Calculated properties

linear response in r2SCAN run on rhombohedral trinickel carbide finished: electron-phonon mass enhancement parameter λ = 0.36
r²SCAN run on GdFeNi4 (space group P6/mmm), (21-31) surface finished: surface energy σ = 2.07 J/m2
r²SCAN run on Nb2ZrO (space group P4/nmm, no. 129), spin-orbit: if heavy finished: ω_log (r2SCAN, with any SOC correction) = 19.1 meV, clean-limit λ_L (r2SCAN, SOC-corrected where applicable) = 53 nm, clean-limit coherence length (r2SCAN, with any SOC correction) = 13 nm, relative spread of the superconducting gap over the Fermi surface (r2SCAN, with any SOC correction) = 75 %, λ_ep⟨(ħω)²⟩ in r²SCAN, including any correction for spin–orbit coupling = 644 meV²
strained cells' levels (r2SCAN, without spin-orbit coupling) run on In2Ba4Te2Se5 (space group P4/mbm, no. 127) finished: deformation potential E_def of the valence band = 0.5 eV